We ran r2SCAN+rVV10 on Ba8RhAg2 [C2/m] and found that its local magnetic moment on Rh is 0.05 μB. When monoclinic MnZnY2O6 [P2_1/c] is calculated with r2SCAN+U, the local magnetic moment on Mn is 2.62 μB. We ran r²SCAN on CeInOS2 [P4/nmm] and found that its local magnetic moment on Ce is 0.70 μB. We ran r2SCAN+rVV10 on orthorhombic MnLa6Sb15 [Imm2] and found that its local magnetic moment on Mn is 3.81 μB. We ran r²SCAN on rhombohedral VMn3S6 [R3] and found that its local magnetic moment on V is 1.79 μB. When cubic Cu6CmO8Cl [Fm-3m] is calculated with r²SCAN, the local magnetic moment on Cm is 5.99 μB. We ran r²SCAN on MgRhAs [P4/nmm] and found that its local magnetic moment on Rh is 0.18 μB. When Cr2AsSe [P-6m2] is calculated with r²SCAN, the local magnetic moment on Cr is 3.37 μB, the local magnetic moment on As is -0.25 μB and the local magnetic moment on Se is -0.09 μB.